Calculated properties

We ran r2SCAN on CaMgAg2Al2 (space group P-3m1) and found that its unscreened plasma energy of free electrons is 5.92 eV, its least unscreened plasma energy over polarisations is 3.86 eV, its lowest plasmon is 11.32 eV, its plasmonic quality −ε1/ε2 at 633 nm is 0.54, its sunlight absorbed by an opaque piece is 33 % and its daylight through a 10 nm film is 26 %.

We ran r2SCAN on Rh3Sc2Zr (space group #123) and found that its width of hyperbolic range is 0.00 eV and its mean interband ε2 from 800 to 2500 nm is 28.

We ran r²SCAN+rVV10 on Hg3S2 (space group #43) and found that its formation energy is -0.10 eV per atom.

When BeCrNd3S7 (space group #173) is calculated with HSE06 (remark: 4f levels left out), the theoretical least direct gap is 2.12 eV.

When CdO8Te2U (space group #12) is calculated with r²SCAN+rVV10, the nearest neighbours (U–O) is 1.80 Å, the nearest neighbours (Te–O) is 1.84 Å and the nearest neighbours (Cd–O) is 2.22 Å.

We ran r²SCAN+rVV10 on tristrontium diarsenide (Sr3As2) (space group #164) and found that its electron mass (in the ab plane) is 0.53 m_e and its electron mass (along c) is 0.44 m_e.

We ran r2SCAN on FeMoP2 (space group #194) and found that its reflectance (450 nm) is 48 %, its reflectance (550 nm) is 43 %, its reflectance (633 nm) is 46 % and its reflectance (650 nm) is 46 %.

When AlO6OsSr2 (space group #225) is calculated with r2SCAN, the volume is 11.5 Å³ per atom.

When 2H-barium cobaltate is calculated with r²SCAN+U, the electrons per atom (filled shells, Ba 5p) is 5.9, the band centre from the valence band top (filled shells, Ba 5p) is -10.97 eV, the electrons per atom (filled shells, Co 3d) is 6.9, the band centre from the valence band top (filled shells, Co 3d) is -3.80 eV, the electrons per atom (filled shells, O 2p) is 5.0 and the band centre from the valence band top (filled shells, O 2p) is -2.66 eV.

We ran HSE06 on MnNi2O8Pt (space group #10) and found that its theoretical gap of one spin is 2.25 eV.

We ran r²SCAN+U on BaF2Fe2O7P2 (space group #59) and found that its electrons per atom (filled shells, O 2p) is 5.1, its band centre from the valence band top (filled shells, O 2p) is -4.82 eV, its electrons per atom (filled shells, F 2p) is 5.8 and its band centre from the valence band top (filled shells, F 2p) is -4.12 eV.

We ran r2SCAN on BiO8S2Tl (space group #148) and found that its energy above hull is 20 meV/atom, its cohesive energy is 4.20 eV/atom, its density is 5.41 g/cm³ and its formation energy with spin-orbit coupling is -1.388 eV/atom.